Calculated properties

r²SCAN run on AlAgTi (space group Cmcm) finished: titanium electric field gradient (Vzz) = -1.71 ×10²¹ V/m², Ti quadrupolar asymmetry parameter ηQ = 0.88, Ti quadrupolar coupling magnitude = 10.2 MHz, highest Ti NQR frequency = 2.01 MHz, silver electric field gradient (Vzz) = -1.93 ×10²¹ V/m², Ag quadrupolar asymmetry parameter ηQ = 0.77
r²SCAN run on TiK3OF5 (space group Cm) finished: titanium electric field gradient (Vzz) = -6.89 ×10²¹ V/m², Ti quadrupolar asymmetry parameter ηQ = 0.05, Ti quadrupolar coupling magnitude = 41.1 MHz, highest Ti NQR frequency = 8.81 MHz, oxygen electric field gradient (Vzz) = -2.68 ×10²¹ V/m², O quadrupolar asymmetry parameter ηQ = 0.26